[r2SCAN+rVV10] NbH10C4OS2Cl3 [P1, #1]: 2p-projected electron count per O site in the occupied bands = 4.5, oxygen 2p band centre (filled states only, valence band top at zero) = -2.90 eV, 3p-projected electron count per S site in the occupied bands = 3.9, sulfur 3p band centre (filled states only, valence band top at zero) = -2.54 eV, 3p-projected electron count per Cl site in the occupied bands = 5.4, chlorine 3p band centre (filled states only, valence band top at zero) = -2.27 eV